Calculated properties

PBEsol run on ScZnInO4 (scandium zinc indium oxide) in R3m, #160 finished: calculated bandgap energy = 1.8 eV